{"formula": "GeSi2", "sg": "C2/m", "case": "-1.5% uniaxial strain along [100]", "xc": "DFT (PBE)", "volume [Å³ per atom]": 21}
{"formula": "rhombohedral Ni₄Au₂Fe", "sg": "R3̄m, no. 166", "xc": "MACE-MPA-0 (machine-learned potential)", "volume [Å³ per atom]": 13}